DFT results

HSE06 hybrid DFT run on Co2ZnSi, slab cut parallel to the (110) plane, thickness ≈ 11 Å, indices referred to the ordered cell, Fe substituted for the outermost Co finished: DOS near E_F (about ±0.2 eV) = 0.271 states/eV per atom, spin polarisation near the Fermi level = 10.46 %, max. atomic spin moment m_s = 2.687 μ_B